At the transition-state theory on r²SCAN+rVV10 level, the reaction [C4H9O3P]H* + Hf(NEtMe)4 → [C4H9O3P]Hf(NEtMe)3* + HNEtMe (Hf(NEtMe)4 = tetrakis(ethylmethylamido)hafnium) at a full inhibitor layer of butylphosphonic acid (bound by BuPO3H2 + OH* → PC4H10O3* + H2O; 3.4 per nm²) on a-SiO$_{2}$ with an OH site density of 4.1 sites/nm² (1.45 nm² cell, gas at 10 Pa) (remark: not checked against measurements; a chelated product may be lower; from a constrained structure, not a true saddle; one patch of a glass that a learned potential made; the slab has a lower form; the top may be a constrained point on the way into the layer; with estimated vibrations) shows a log10 of the net rate per site in s⁻¹ at 150 °C, ignoring competing reactions of -4.5, a log10 of the net rate per site in s⁻¹ at 250 °C, ignoring competing reactions of -5.1 and a log10 of the net rate per site in s⁻¹ at 350 °C, ignoring competing reactions of -5.5.